compound; symmetry; functional; result
triclinic AgCuNiF6; P-1, triclinic; r2SCAN+U; saturation magnetisation μ_0M_s 0.21 T
monoclinic Ba3Pd4Bi2; C2/m, monoclinic; r2SCAN+rVV10; DOS at EF with SOC 0.24 per eV per atom
tetragonal Y2ScCu2; P4/mbm, tetragonal; r2SCAN; "N_4d(EF) of Y in states/(eV·Y atom) 1.09; N_3d(EF) of Sc in states/(eV·Sc atom) 1.35; N_3d(EF) of Cu in states/(eV·Cu atom) 0.072"
orthorhombic Li4Yb(BO3)2; Pnnm, orthorhombic; r2SCAN; "absorptive part of the interband relative permittivity at 3 eV 0.99; absorptive part of the interband relative permittivity at 5 eV 0.14"
tetragonal Hf2Ni2InBi; I-42d, tetragonal; r2SCAN; "absolute value of eQV_zz/h at the nickel nucleus 13.7 MHz; Ni NQR frequency ν_NQR (highest line) 7.77 MHz; EFG Vzz (In) -1.81 ×10²¹ V/m²; asymmetry parameter of the electric field gradient at In 0.00; absolute value of eQV_zz/h at the indium nucleus 33.8 MHz; In NQR frequency ν_NQR (highest line) 5.64 MHz"
tetragonal V2FeNi9; P4/mmm, tetragonal; r2SCAN; formation energy -0.15 eV/atom
monoclinic BiGaIr2S6; P2_1/m, monoclinic; r2SCAN; "me* along b 0.56 m_e; me* (15° from c*) 1.1 m_e; electron effective mass at 15° from the a axis 6.8 m_e"
orthorhombic BiRuO4; Cmcm, orthorhombic; r2SCAN; average ruthenium spin moment with its induced spin polarisation included 2.21 μB